Simulation summary

Ge$_{3}$Si (P6$_{3}$mc), P substituting for Ge (next to 4 Ge), 1 out of 24 by WC (remark: doubtful: it includes the strain energy of another functional's geometry) → ΔE$_{sub}$ 0.3 eV
beta-Si3N4 (P63/m), (0001) surface, 5.8 Å film by HSE06@PBE → E$_{vac}$ − E$_{VBM}$ 7.1 eV
AuTlSe$_{2}$ (I$\bar{4}$m2), (100)-oriented surface, d$_{slab}$ = 3.7 Å by DFT (LDA) (remark: doubtful: the cells may differ in a second way, such as a distortion that only some of them made, so their differences needn't come from the stated change) → work function Φ 5.7 eV
SnSiO$_{4}$ (I$\bar{4}$) by DFT-PBEsol → unit-cell parameter a 5.260 Å, unit-cell edge length c 7.750 Å, theoretical density 3.264 g/cm3, ⟨d$_{NN}$⟩ 1.686 Å, min. internuclear distance 1.635 Å
CuCdHfSnO6 (R3) by revPBE → D(E) averaged from about 0.4 eV below to about 0.4 eV above E$_{F}$ 0.263 states/eV per atom, spin polarization around the Fermi energy -86.03 %, max. atomic spin moment m$_{s}$ 0.643 Bohr magnetons
Sc3AlN4 (P-43m) by DFT-PBE → electron band mass 0.46 m_0
ZnSnO$_{3}$ (C2/m), (100)-oriented surface, d$_{slab}$ = 6.3 Å by DFT-PBE → EA 5.6 eV
Zn$_{2}$SSe (R3m), (11$\bar{2}$0)-oriented surface, d$_{slab}$ = 3.9 Å by r2SCAN+rVV10 → EA 3.1 eV
Hf$_{2}$ZrSe$_{6}$ (P$\bar{3}$m1) by PBEsol0 → calculated largest E$_{g}$ near the Fermi energy 1.382 eV, calculated HOMO-LUMO gap 1.382 eV
ZrSeTe (P3m1), two-dimensional structure, 3 monolayers by vdW-DF-C09 (remark: doubtful) → work function Φ 5.0 eV
GaSe, Bi substituting for Se in a sheet, 1 out of 18 by DFT-r2SCAN (remark: doubtful: it includes the strain energy of another functional's geometry) → ΔE$_{sub}$ 2.7 eV
La$_{2}$BiO$_{2}$ (I4/mmm), neutral vacancy on the La sublattice, supercell size: 25 atoms by DFT-PBEsol → average outward displacement of the defect's nearest neighbors 0.172 Å, largest displacement magnitude among host-lattice atoms 0.423 Å